DFT results

Q: What does r2SCAN give for Lu₁₀CuAu (I4/mmm) (+1.2% uniaxial strain along [001])?
A: The density of states within about 0.4 eV of the Fermi level is 1.196 states/eV per atom, the energy relative to the unstrained cell is 0.903 meV/atom and the uniaxial stress, positive in tension is 0.830 GPa.

Task: estimate the LDA result for Fe₂Pd₃Ag (P4/mmm).
Answer: density of states within about 0.4 eV of the Fermi level 0.833 states/eV per atom, spin polarisation near the Fermi level -53.79 % and largest spin moment on one atom 2.889 μB

Task: estimate the HSEsol result for BePbSb₂ (I4̄2d).
Answer: density of states within about 0.4 eV of the Fermi level 0.074 states/eV per atom

Q: What does HSE06 give for gallium bismuthide (P4/nmm) (remark: doubtful)?
A: The density of states within about 0.4 eV of the Fermi level is 0.200 states/eV per atom.

Task: estimate the LDA result for FePt₂Ni₂ (C2/m).
Answer: density of states within about 0.4 eV of the Fermi level 1.341 states/eV per atom, spin polarisation near the Fermi level -34.04 % and largest spin moment on one atom 2.632 μB

Task: estimate the r2SCAN+rVV10 result for FeCoGe4 (Cmmm).
Answer: density of states within about 0.4 eV of the Fermi level 0.240 states/eV per atom, spin polarisation near the Fermi level 68.73 % and largest spin moment on one atom 0.810 μB

Task: estimate the rMS-RPBEl result for CoPdZn10 (C2/m).
Answer: density of states within about 0.4 eV of the Fermi level 0.325 states/eV per atom

Task: estimate the PBEsol result for zirconium monogermanide (Pnma).
Answer: density of states within about 0.4 eV of the Fermi level 0.312 states/eV per atom and highest zone-centre vibration of the computed cell 262.9 cm⁻¹